{"compound": "SrBiFeNbO6", "space_group": "R3", "system": "-2.25% biaxial strain in the (0001) plane", "method": "PBE0-1/3", "magnetic moment [μB per atom]": 0.40}
{"compound": "Ba2LaSbO6", "space_group": "P4/mmm", "system": "on the lattice of Ba2TlSbO6", "method": "HSE12s", "calculated E_g [eV]": 0.00}
{"compound": "PbCd2SeTe2", "space_group": "P3m1", "system": "at 0.5 GPa", "method": "SCAN+rVV10", "remark": "doubtful", "average electron effective mass [m0]": 0.20}
{"compound": "Ni4Y2MgGe3", "space_group": "P-4m2", "method": "r²SCAN+rVV10", "remark": "doubtful: it includes the strain energy of another functional's geometry", "formation energy [eV/atom]": -0.65}
{"compound": "Kr", "space_group": "Fm-3m", "system": "under an applied pressure of 4.5 GPa", "method": "r²SCAN+D3(BJ)", "average volume per atom [Å³/atom]": 31.6}
{"compound": "ordered Sc2Te0.75Se2.25", "space_group": "C2", "system": "(010)-plane biaxial strain: +1.5%", "method": "HSE06", "a-axis length [Å]": 11.28, "b-axis lattice constant [Å]": 7.792, "unit-cell parameter c [Å]": 13.13, "crystal density [g/cc]": 4.611, "average nearest-neighbor distance ⟨d_NN⟩ [Å]": 2.715, "shortest Te–X distance (X in the first shell) [Å]": 2.862}
{"compound": "CdBaNaSb", "space_group": "F-43m", "method": "r2SCAN", "a-axis length [Å]": 8.073, "crystal density [g/cc]": 4.979, "average nearest-neighbor distance ⟨d_NN⟩ [Å]": 3.496}
{"compound": "body-centered tetragonal In", "system": "+3% strain along [001], no Poisson relaxation", "method": "PBEsol", "density of states within about 0.2 eV of the Fermi energy [states/eV per atom]": 0.425, "mean Fermi speed [10⁵ m/s]": 15.52}
{"compound": "Ag3RuNb2", "space_group": "P6_3/mmc", "method": "HISS", "density of states within about 0.4 eV of the Fermi energy [states/eV per atom]": 0.667, "single-crystal elastic constant C11 [GPa]": 218.8, "single-crystal elastic constant C12 [GPa]": 246.2, "single-crystal elastic constant C13 [GPa]": 94.81, "single-crystal elastic constant C33 [GPa]": 235.0, "single-crystal elastic constant C44 [GPa]": 29.54}
{"compound": "PbBaNCl", "space_group": "Pmm2", "system": "under an applied pressure of 3 GPa", "method": "HSE06", "average volume per atom [Å³/atom]": 25.4}
{"compound": "ZnGeP2", "space_group": "Fdd2", "method": "EV93", "median photon energy hν for optical transitions [eV]": 4.401}
{"compound": "WCu5", "space_group": "P-62m", "method": "RPA@r²SCAN", "formation energy [eV/atom]": 0.29}
{"compound": "Pd5Zn4Al", "space_group": "P4/mmm", "method": "PBEsol", "formation energy [eV/atom]": -0.64}
{"compound": "CuTa", "space_group": "Pm-3m", "method": "BLYP", "average volume per atom [Å³/atom]": 15.7}
{"compound": "NdSBr", "space_group": "P4/nmm", "method": "LDA (VWN)", "magnetic moment [μB per atom]": 1.00}
{"compound": "Pb4Au2La3", "space_group": "C2/m", "method": "HSE06", "density of states within about 0.2 eV of the Fermi energy [states/eV per atom]": 0.395}
{"compound": "BaKSb", "space_group": "F-43m", "method": "LDA", "formation energy [eV/atom]": -0.80}
{"compound": "C8H10N2O6", "space_group": "P1", "system": "uniaxial strain ε = -1.2% along [100]", "method": "HSE06+D3(BJ)", "calculated E_g [eV]": 4.42}
{"compound": "InNi5", "space_group": "P-62m", "method": "r2SCAN", "magnetic moment [μB per atom]": 0.34}
{"compound": "Ga2Si2S5O", "space_group": "Cm", "method": "PBEsol", "arithmetic mean of the Voigt and Reuss shear moduli [GPa]": 39.41, "Young's modulus (Voigt–Reuss–Hill average) [GPa]": 100.3, "polycrystalline Poisson's ratio ν (Hill average)": 0.272, "speed of sound (longitudinal, polycrystalline) [km/s]": 6.049, "polycrystalline transverse sound velocity [km/s]": 3.385}
{"compound": "AlBNSb", "space_group": "P3m1", "method": "revTPSS", "density of states within about 0.4 eV of the Fermi energy [states/eV per atom]": 0.157}
{"compound": "CsNaBi2Ti4O12", "space_group": "Amm2", "system": "-0.5% biaxial strain in the (001) plane", "method": "r2SCAN", "average volume per atom [Å³/atom]": 13.9}
{"compound": "C6H11NSe5", "space_group": "P1", "system": "under an applied pressure of 6 GPa", "method": "r²SCAN+D3(BJ)", "calculated E_g [eV]": 1.26}
{"compound": "MoRb2OCl5", "space_group": "I4mm", "system": "(110)-plane biaxial strain: +1%", "method": "OFR2", "largest on-site spin moment [Bohr magnetons]": 0.831}